First-principles data

VCoSi (#119), Ni at the Co position, 12.5% Ni-doped, at a (001) biaxial strain of -1% (ordered structure's axes)
functional: PBEsol
cell parameter a: 3.753 Å
c: 5.417 Å
average distance from the impurity site to the 8 nearest atoms: 2.334 Å
relative variation of the volume per atom: 0.209 %